Calculations on an Au substitutional on Ir (site 2 of 3) in orthorhombic Y2FeIr4P3 (yttrium iron iridium phosphide) [C222] (1 in 12) with PBEsol+DMFT yield a largest long-lived d-shell local moment in the paramagnetic state of 2.208 Bohr magnetons and a largest instantaneous d-shell magnetic moment of 2.513 Bohr magnetons. With PBEsol+DMFT, we obtain for F substituting for O (4-fold site) in KLaTi2O6 [C2/m] (1 in 18) a largest long-lived d-shell local moment in the paramagnetic state of 0.876 Bohr magnetons and a largest instantaneous d-shell magnetic moment of 1.416 Bohr magnetons. With PBEsol+DMFT, we obtain for the (11-20) surface of Mn4ZnGaC2 [P-6m2] (5.7 Å film) a largest long-lived d-shell local moment in the paramagnetic state of 2.826 Bohr magnetons and a largest instantaneous d-shell magnetic moment of 3.135 Bohr magnetons. Calculations on the (010) surface of monoclinic Zr2CoS4 (zirconium cobalt sulfide) [Cm] (8.9 Å film) with PBEsol+DMFT yield a largest long-lived d-shell local moment in the paramagnetic state of 1.578 Bohr magnetons and a largest instantaneous d-shell magnetic moment of 1.818 Bohr magnetons.